BaNb5O8 in P4/m, (001) biaxial strain, ε = +0.75%; DFT-r2SCAN; out-of-plane strain normal to (001): -0.215 %
Sr2PtCoSi2 in P-4m2, (001) biaxial strain, ε = +1.6%; DFT-r2SCAN; out-of-plane strain normal to (001): -2.257 %
HfCuIr2Co2Al2 in P-4m2, (001) biaxial strain, ε = +1.5%; DFT-r2SCAN; out-of-plane strain normal to (001): -1.550 %
ZrRh6Al in P4/mmm, (001) biaxial strain, ε = +2%; DFT-r2SCAN; out-of-plane strain normal to (001): -2.289 %
FeSbO4 (iron(III) antimonate) in I41md, (001) biaxial strain, ε = +1.2%; DFT-HSE06; out-of-plane strain normal to (001): -0.792 %
Pt4CoCuAl6 in I4/mmm, (001) biaxial strain, ε = -1%; DFT-r2SCAN; out-of-plane strain normal to (001): 1.573 %
Ta5Nb3 in P4/mmm, -0.75% biaxial strain in the (001) plane; DFT-r2SCAN; out-of-plane strain normal to (001): 0.866 %
Mg2AuInS4 in I-42m, (001) biaxial strain, ε = +2%; DFT-HSE06; out-of-plane strain normal to (001): -2.970 %